First-principles data

InCrF4 (space group #12) / r2SCAN+U+rVV10 / Weiss temperature: 23 K
CaMnO2 (space group #11) / r2SCAN+U / Weiss temperature: -125 K